Computed values

With Boltzmann transport in two models of scattering (r2SCAN's bands fitted to HSE06's, with spin-orbit coupling), we obtain for Sc2SeS [R3m] a two-signed Seebeck coefficient at 300 K of -3 uV/K.
With r2SCAN, we obtain for CuHg<sub>3</sub>Pd<sub>5</sub> [P6<sub>3</sub>/mcm, No. 193] a compression modulus of 137 GPa.